First-principles data

1. Mg₂AgAlSe₄ in I4̄2m, No. 121, (100)-oriented surface, film thickness 8.9 Å: HSEsol calculated Eg (direct) 2.183 eV
2. Mn₃Fe₆Si₂Ge in Immm, No. 71: HSEsol (remark: doubtful: the cell isn't fully relaxed) calculated bandgap 0.00 eV